{"compound": "tetragonal BiPd9Fe2", "space_group": "P4/mmm, no. 123", "system": "Cu_Pd (site 2 of 4), 1 out of 18", "method": "DFT (PBEsol)", "cell length a [Å]": 3.904, "unit-cell parameter c [Å]": 11.69, "mean dopant–neighbour distance over the 12 closest atoms [Å]": 2.689, "ΔV_atom/V_atom [%]": -0.764}
{"compound": "PtSnO4", "system": "v_O^{0} (next to 2 Pt and 1 Sn) in a sheet, 36 atoms/cell", "method": "HSEsol", "remark": "doubtful", "IP [eV]": 8.01}
{"compound": "tetragonal ordered Hf0.5Ti0.5B2", "space_group": "I-4m2, no. 119", "system": "Ag_Ti, 1 out of 9", "method": "r2SCAN meta-GGA", "cell length a [Å]": 3.221, "unit-cell parameter c [Å]": 10.76, "mean dopant–neighbour distance over the 12 closest atoms [Å]": 2.483, "ΔV_atom/V_atom [%]": 1.124}
{"compound": "ScHfIr2", "space_group": "P4/mmm", "system": "(110) surface, 6.6 Å film", "method": "HISS", "remark": "doubtful: it includes the strain energy of another functional's geometry", "E_surf [J/m^2]": 2.29}